two-dimensional WSe₂ monolayer, one impact of a neutral 25 eV Ar atom, incident along the normal, aimed at a point 0.1 Å from the highest W atom, on a line that passes 1.84 Å from Se at the top and 1.87 Å from Se at the top, slab at 0 K
functional: r²SCAN molecular dynamics
remark: not checked against measurements; one trajectory, not a mean
final kinetic energy of the scattered Ar atom: 6.00 eV
fraction of incident energy retained by the reflected Ar: 24.0 %
angle of emergence of the backscattered Ar from the normal: 3 deg
angle through which the reflected Ar projectile is deflected from its original direction: 177 deg

adsorbate-free Si₀.₅Ge₀.₅(100) with p(2×2) dimer buckling, one impact of a neutral 50 eV Ar atom, incident at 55° from the normal, on a line that passes 0.66 Å from Si 3.0 Å below the top and 1.91 Å from Si 1.8 Å below the top, slab at 0 K
functional: r²SCAN molecular dynamics
remark: not checked against measurements; one trajectory, not a mean
final kinetic energy of the scattered Ar atom: 4.01 eV
fraction of incident energy retained by the reflected Ar: 8.0 %
angle of emergence of the backscattered Ar from the normal: 21 deg
angle through which the reflected Ar projectile is deflected from its original direction: 143 deg